Simulation summary

fcc Cu Σ5(310)[001] symmetric tilt grain boundary with substitutional Sc, one scandium atom for every 0.20 nm² of grain boundary, elongated normal to it at 0 K with transverse dimensions constrained, 40-site bicrystal of least width 3.6 Å, boundaries separated by 12 Å, strain based on the clean bicrystal's length, positive values tensile
functional: RPBE
normal stress at 18% strain: 14.0 GPa
normal stress at 21% strain: 14.7 GPa
normal stress at 22.5% strain: 14.9 GPa

Σ3 (111)[1-10] symmetric tilt grain boundary of face-centred cubic gold, extension normal to the interface at 0 K, in-plane cell vectors frozen, 12-site bicrystal, minimum width 2.9 Å, interfaces 14 Å apart, 450 eV kinetic energy cutoff, strain relative to the solute-free bicrystal length, tensile stress positive
functional: RPBE
normal stress at 13.5% strain: 7.4 GPa

interstitial B at the Σ5 (310)[001] symmetric tilt grain boundary in CsCl-type NiAl, one B atom per 0.52 nm² of boundary, pulled along its normal at 0 K with the lateral lattice held, 112-site bicrystal 5.7 Å across at its narrowest with boundaries 13 Å apart, strain counted from the clean bicrystal's length, tension positive
functional: r²SCAN
normal stress at 0% strain: -2.1 GPa
normal stress at 3% strain: 4.9 GPa
normal stress at 6% strain: 10.4 GPa
normal stress at 9% strain: 15.1 GPa
normal stress at 12% strain: 18.8 GPa
normal stress at 15% strain: 21.5 GPa

(20-21)/[1-210] STGB of close-packed hexagonal Ru, extension normal to the interface at 0 K, in-plane cell vectors frozen, 44-site bicrystal, minimum width 2.7 Å, interfaces 13 Å apart, 450 eV kinetic energy cutoff, strain relative to the solute-free bicrystal length, tensile stress positive
functional: RPBE
remark: not fully relaxed
normal stress at 15% strain: 23.2 GPa

Cd substituting for Al at the Σ9 (221)[1-10] symmetric tilt grain boundary in fcc Al, one cadmium atom for every 0.48 nm² of grain boundary, elongated normal to it at 0 K with transverse dimensions constrained, 80-site bicrystal of least width 5.6 Å, boundaries separated by 14 Å, strain based on the clean bicrystal's length, positive values tensile
functional: GGA-PBEsol
normal stress at 0% strain: -0.2 GPa
normal stress at 3% strain: 2.8 GPa
normal stress at 6% strain: 4.8 GPa
normal stress at 9% strain: 6.4 GPa
normal stress at 12% strain: 6.8 GPa
normal stress at 15% strain: 7.5 GPa

CsCl-type RhAl, Σ3 (111)[1-10] symmetric tilt GB, extension normal to the interface at 0 K, in-plane cell vectors frozen, 28-site bicrystal, minimum width 4.2 Å, interfaces 12 Å apart, 450 eV kinetic energy cutoff, strain relative to the solute-free bicrystal length, tensile stress positive
functional: RPBE
normal stress at 0% strain: -0.4 GPa
normal stress at 3% strain: 6.8 GPa
normal stress at 6% strain: 12.1 GPa
normal stress at 9% strain: 15.9 GPa
normal stress at 10.5% strain: 17.4 GPa
normal stress at 11.25% strain: 14.2 GPa

perfect crystal of L12 Al3Sc, uniaxial extension normal to (210), 0 K, transverse dimensions held constant, no shearing, minimal periodic cell forbids slip, + = tension
functional: r²SCAN
normal stress at 18% strain: 15.7 GPa
normal stress at 21% strain: 16.3 GPa
normal stress at 24% strain: 16.8 GPa
normal stress at 27% strain: 17.0 GPa
normal stress at 30% strain: 17.1 GPa
normal stress at 31.5% strain: 17.1 GPa

Th substituting for Ir at the Σ9 (221)[1-10] symmetric tilt grain boundary in fcc Ir, one thorium atom for every 0.45 nm² of grain boundary, elongated normal to it at 0 K with transverse dimensions constrained, 76-site bicrystal of least width 5.4 Å, boundaries separated by 13 Å, strain based on the clean bicrystal's length, positive values tensile
functional: RPBE
normal stress at 0% strain: -7.9 GPa
normal stress at 3% strain: 6.0 GPa
normal stress at 6% strain: 14.4 GPa